Computed values

DFT-PBEsol run on HfZrTi2O8 (P2) (remark: doubtful: the reference from which the result counts may be unsound) finished: mixing enthalpy with respect to P2/c ZrTiO4 and P2/c HfTiO4 = -5.999 meV/atom